DFT results

compound, system, theory, remark, "Zn 1s binding energy shift in the initial-state approximation, relative to the Zn mean in the pristine film [eV]", defect-induced initial-state shift in the Zn 1s binding energy of the same atom [eV]
amorphous InGaZnO4 of low density (4.75 g/cm³), "Zn atom (bonded to 4 O; 3.60 Å from the defect) at an O vacancy (charge +2; the missing O was bonded to 3 In and 1 Ga; nearest metals In at 2.0 Å, Ga at 2.2 Å, In at 2.4 Å, In at 2.8 Å and Zn at 3.5 Å)", DFT (r2SCAN), "not checked against measurements; a learned potential made the glass; without the cell's charged background, about 0.2 eV higher per unit of positive charge; with the core hole its sign may differ", 0.31, 0.02